Simulation summary

Formula, Symmetry, System, Functional, Result
tetragonal KAlF4, I-4m2, -, SCAN, formation energy per atom -3.5 eV atom⁻¹
hexagonal Mg5Co9P7, P-6, +2% [0001] uniaxial strain, GGA-PBE, cell volume per atom 13 Å³/atom